AgHg2GaSe4 (space group I-42m)
functional: the study of doping limits (r2SCAN+rVV10, against HSE06's band edges)
upper limit of the Fermi level under n-type doping, measured down from the CBM: -0.345 eV
VBM-referenced Fermi energy at the hole-doping limit: 0.36 eV

Ga8BiAs7 (space group F-43m)
functional: r2SCAN+rVV10
volume per atom: 23.5 Å³ per atom